Compound	Case	Theory	Remark	Result
vacuum-separated ZrO₂ (100) slab containing 6 cation planes and constructed from the non-centrosymmetric orthorhombic structure (space group Pca2_1)	polar axis c, 1×2 cell, bare, doped with 1 Nb for Zr and 1 N for O per 51 Å² cell, dopants in the middle layers	r²SCAN on r²SCAN+rVV10 geometries	not checked against measurements; the doped film is only metastable	E_sol, Nb from monoclinic NbON, monoclinic ZrO₂ given off 0.486 eV per Nb; absolute value of the change in the vacuum potential jump on dopant incorporation 0.08 eV
low-cristobalite SiO₂(101) (single-silanol coverage: 4.9 nm⁻²)	band of the bend of CH bonded to two C and Hf (the 2nd highest in wavenumber of 5 such; 2 modes per cell) at the reacting site after the step O-Hf(C5H5)2Cl* + H2O → O-Hf(C5H5)2(OH)* + HCl (earlier: HfCp2Cl2 binds at O-H and loses Cl as HCl), computational cell 1.6 nm² in area	r²SCAN+rVV10	such values missed their lab check in r2SCAN+rVV10; the product may have lower forms	intensity-weighted mean harmonic frequency 1290 cm⁻¹; harmonic freq. (deuterated, H → D) 1011 cm⁻¹
aqueous cleavage of the Ge-Ge bond of Ge(OGeH3)2(GeH3)-GeH3 (a cluster model of germanium under its native oxide) by HF	3 additional explicit water molecules, 1 M etchant, associative mechanism	LC-ωPBE-D3(BJ)/SMD//B3LYP-D4	this method missed its lab check; no saddle was found, so a constrained structure stands in for it	Gibbs free energy of TS2 (Ge–Ge bond cleavage) relative to the separated reactants at 25 °C 143.7 kJ/mol
Ti(CH3CH(CH2)O)(CH3CH(CH3)O)3 adsorbed on Si/Ti-terminated C54-TiSi2(131) (axes a < b < c)	-	rev-vdW-DF2	-	net Bader charge of the adsorbate -1.46 e; ΔWF on adsorption, 1.84 nm² per adsorbate -0.91 eV; ω_max of the adsorbate (harmonic) 3021 cm⁻¹
Zn segregant at the N-terminated Mo(110)/TiN(111) coincidence interface	Mo replaced by a solute atom 2.9 Å from the interface, coverage one solute per 0.98 nm², 14 and 13 surface cells matched, relative rotation 0.8°, TiN strained 0.2% and -2.7%	r²SCAN	not checked against measurements; an idealized interface, with no sites tried inside the TiN	solute segregation energy, referenced to a substitutional site in bulk Mo (negative values favour segregation) -0.15 eV
Ta(NH)I₃* → TaNI₃* + H* on the N-terminated ε-TaN(101̄1) surface	-	harmonic transition-state theory on optB88-vdW//rev-vdW-DF2	the same calculation in rev-vdW-DF2 missed its lab check on barriers; a pose with a barely broken bond is lower; further bonds break past the saddle	log10 kf(200 °C) in s⁻¹ 1.7; log10 kf(300 °C) in s⁻¹ 3.7; log10 kf(400 °C) in s⁻¹ 5.0
O-doped 2H-MoSe₂ (P63/mmc, 6.25% of Se sites substituted, 2.0×10²¹ cm⁻³)	bulk layered material, ordered neutral dopants, lattice constants fixed at pristine r2SCAN+rVV10 values, SOC neglected	r²SCAN on r²SCAN+rVV10 geometries	not checked against measurements	ratio of doped to pristine conduction band velocity where EF would lie with one electron per dopant, corrected for the array's zone folding 0.84; unfolded conduction-band spectral weight at the Fermi level expected for one electron per dopant 84 %; O-derived fraction of the conduction band (CB) at the nominal Fermi level for one electron per impurity 1.2 %; conduction-band character from the original atom on the dopant site before substitution, at the one-electron-per-dopant Fermi level 1.0 %
GaAs(100)-(2×2), ending in As-S pairs	recoil ejection of AsS from the surface, kick along the outward normal to the group AsS as a whole with ligands that it shared with its neighbours, which has 2 As-Ga and 2 S-Ga bonds to the surface and whose As is outermost, 1.28 nm² cell at 0 K, one trajectory after a recoil of 7.787 eV	r²SCAN molecular dynamics	-	vertical displacement of AsS at 15.08 fs 0.550 Å; vertical displacement of AsS at 31.75 fs 1.07 Å; vertical displacement of AsS at 52.81 fs 1.58 Å; vertical displacement of AsS at 78.18 fs 2.03 Å; vertical displacement of AsS at 112.15 fs 2.53 Å; vertical displacement of AsS at 150.37 fs 3.01 Å
W monomer on a monolayer of Rh strained pseudomorphically to Cu(111)	-	PBEsol	the same calculation in r2SCAN+rVV10 missed its lab check on metal adatoms; the added element's arrangement is assumed	adatom adsorption energy, E_ads = E(slab+atom) − E(slab) − E(atom) -6.778 eV
hydroxylated m-HfO₂(1̄11) (2.3 terminal OH and 2.3 μ-OH per nm²)	band of the umbrella of CH3 bonded to C (one mode per cell) at the reacting site after the step O-H* + Si(nPr)Cl3 → O-Si(nPr)Cl2* + HCl, computational cell 1.3 nm² in area	rev-vdW-DF2	not checked against measurements; the product may have lower forms	IIR per cell (E ⊥ surface) 0.8 km/mol
Ir(111) with a quarter monolayer of O adsorbed at fcc hollows in a (2×2) pattern	surface Ir atom (bonded to 9 Ir, and to Cl of the adsorbate; 1.2 Å below the adsorbate-free surface's top heavy atom) beside intact adsorbed SiMeCl3, adsorption density 0.98 nm⁻²	r²SCAN on r²SCAN+rVV10 geometries	at best metastable, as a reacted form is lower	ground-state q_Bader(Ir) 0.02 e; QTAIM charge of Ir in the presence of the core hole, including the hole's charge -0.14 e
gallium zinc oxide (amorphous, 5 Ga per 1 Zn)	O atom (bonded to 3 Ga; 3.00 Å from the defect) at an O vacancy with one H 2.4 Å away (charge -1; as H on metal; the missing O was bonded to 2 Ga and 1 Zn; the metals nearest to the vacant site are Ga at 1.5 Å, Zn at 1.7 Å, Ga at 2.1 Å, Ga at 2.6 Å and Ga at 2.9 Å)	r²SCAN	not checked against measurements; a learned potential made the glass; metals trap two of the electrons; without the cell's charged background, about 0.2 eV higher per unit of positive charge; with the core hole its sign may differ	O 1s XPS binding energy shift (initial-state approximation) referenced to the mean of all O sites in the defect-free film -0.02 eV; initial-state chemical shift of the O 1s XPS binding energy from the same atom's defect-free value 0.09 eV